{"compound": "Ni4Cu3Al", "space_group": "I4/mmm", "system": "(100) surface, 5.4 Å film", "method": "PBEsol", "work function [eV]": 4.95}
{"compound": "BaIrRhP2", "space_group": "I-4m2", "system": "(100) surface, 7.8 Å film", "method": "HISS", "remark": "doubtful: the cells may differ in a second way, such as a distortion that only some of them made, so their differences needn't come from the stated change", "work function [eV]": 3.94}
{"compound": "Al2GaMg2", "space_group": "P2/m, monoclinic", "system": "(100) slab, 13.0 Å thick", "method": "r2SCAN+D3(BJ)", "work function [eV]": 3.71}
{"compound": "Ni5Pt2", "space_group": "C2/m, monoclinic", "system": "(001) slab, 17.0 Å thick", "method": "HSE06", "remark": "doubtful", "work function [eV]": 4.13}
{"compound": "AgAl2SiSr", "space_group": "Imm2, orthorhombic", "system": "(100) slab, 8.4 Å thick", "method": "r2SCAN+SOC", "work function [eV]": 3.71}
{"compound": "N2ScZr", "space_group": "R-3m, rhombohedral", "system": "(11-20) slab, 6.4 Å thick", "method": "PBEsol", "work function [eV]": 2.77}
{"compound": "AsIrSb", "system": "thin (001)-oriented layer, film thickness ~9 Å, plane indexed on the ordered lattice, Bi replacing the outermost As atoms", "method": "HSE06", "remark": "doubtful: this k-mesh is coarse for a metal", "work function [eV]": 4.57}
{"compound": "C2InZnZr4", "space_group": "P-6m2, hexagonal", "system": "(11-20) slab, 8.3 Å thick", "method": "BEEF-vdW", "work function [eV]": 3.29}
{"compound": "AlCuNi", "space_group": "I4mm, tetragonal", "system": "(110) slab, 8.2 Å thick", "method": "PBEsol", "work function [eV]": 4.89}
{"compound": "O4SbTl", "space_group": "Cmmm, orthorhombic", "system": "(100) slab, 10.3 Å thick", "method": "WC", "work function [eV]": 6.96}
{"compound": "GeSc6Te5", "space_group": "C2/m, monoclinic", "system": "(010) slab, 18.3 Å thick", "method": "HSE06", "work function [eV]": 3.14}
{"compound": "Mn2Fe3Pd3Ni2", "space_group": "P4mm", "system": "(110) surface, 5.7 Å film", "method": "HSEsol", "remark": "not the ground state", "work function [eV]": 4.42}
{"compound": "Al3Fe2Mn", "system": "thin (101)-oriented layer, ≈8-Å-thick layer, film plane {310} in the underlying cubic frame, outermost Al exchanged for Cd", "method": "AM05", "work function [eV]": 3.79}
{"compound": "Nb6Ru7", "space_group": "R-3m, rhombohedral", "system": "(10-11) slab, 4.4 Å thick", "method": "PBEsol", "work function [eV]": 4.15}
{"compound": "Ag3Mg3Zn2", "space_group": "Immm, orthorhombic", "system": "(010) slab, 11.2 Å thick", "method": "PBEsol", "work function [eV]": 4.14}
{"compound": "CoCuTi2", "space_group": "Fm-3m, cubic", "system": "(110) slab, 6.3 Å thick", "method": "vdW-DF3-opt2", "work function [eV]": 4.20}